According to r2SCAN+D4, Bi2AlSe4Br [C2/m] has a volumetric mass density of 6.62 g/cm3 and an E_compound − E_competing phases of 22 meV/atom. At the r2SCAN meta-GGA level, CaIrGe2 [Cmcm] shows a volumetric mass density of 7.83 g/cm3, a cohesive energy of 4.89 eV atom⁻¹ and a total density of states (TDOS) at E_F of 0.415 per eV per atom. According to r2SCAN+rVV10, Be(N3)Cl [P21/m] has a volumetric mass density of 2.01 g/cm3 and a cohesive energy of 4.37 eV atom⁻¹. According to r2SCAN meta-GGA, BaAl2Se4 [Cccm] has a volumetric mass density of 4.11 g/cm3, an E_compound − E_competing phases of -64 meV/atom and a cohesive energy of 4.29 eV atom⁻¹. In experiments on BaAl2Se4 (P4/nnc), the density is 4.18 g/cm³ (directly measured density). At the r2SCAN meta-GGA level, Sc3Ga5O12 [Ia-3d] shows a volumetric mass density of 5.26 g/cm3, an E_compound − E_competing phases of 51 meV/atom and a cohesive energy of 5.72 eV atom⁻¹. At the r2SCAN meta-GGA level, Sr2In [Pnma] shows a volumetric mass density of 4.08 g/cm3, an E_compound − E_competing phases of 7 meV/atom, a cohesive energy of 2.42 eV atom⁻¹ and a total density of states (TDOS) at E_F of 0.92 per eV per atom. At the r2SCAN meta-GGA level, YPtIn [P-62m] shows a volumetric mass density of 10.18 g/cm3, an E_compound − E_competing phases of -73 meV/atom, a cohesive energy of 5.19 eV atom⁻¹ and a total density of states (TDOS) at E_F of 0.82 per eV per atom. According to r2SCAN+rVV10, Sr3Pd2O5 [Immm] has a volumetric mass density of 6.37 g/cm3, an E_compound − E_competing phases of 30 meV/atom, a cohesive energy of 5.05 eV atom⁻¹ and a total density of states (TDOS) at E_F of 0.06 per eV per atom.